| Compound | Case | Theory | Remark | Result |
|---|---|---|---|---|
| A-type lanthanum oxide | zirconium incorporated on the lanthanum sublattice neighboring a hydrogen interstitial defect (Zr$_{La}$–H$_{i}$), charge +2, on the O site with 4 La at 2.37 to 2.45 Å, atom: Zr with 5 O at 2.03 to 2.14 Å and 1 H at 2.51 Å, part of the defect | r2SCAN ΔSCF | such values missed their lab check, which had only other elements | Zr 3d core-level binding energy shift relative to substitutional Zr on the La site in charge state +1 -0.10 eV; initial-state term of ΔE$_{B}$(Zr 3d) (reference: Zr on the La site, defect charge +1) -0.21 eV; core-hole screening contribution to the Zr 3d binding-energy shift with respect to substitutional Zr_La with charge +1 0.11 eV |
| low-cristobalite SiO$_{2}$(101) (single-silanol coverage: 4.9 nm⁻²) | band of the symmetric N-C stretch of CH3 bonded to N (mixed with the N-N stretch of NH bonded to Hf and N; one mode per cell) at the reacting site after the step O-HfCl3* + Me2NNH2 → O-HfCl2(NHNMe2)* + HCl (earlier: HfCl4 binds at O-H and loses Cl as HCl), 1.6 nm² surface cell | GGA-PBEsol | not checked against measurements; the product may have lower forms; rough, from few k-points | IR band intensity per simulation cell (sum over both field directions parallel to the surface) 140 km/mol |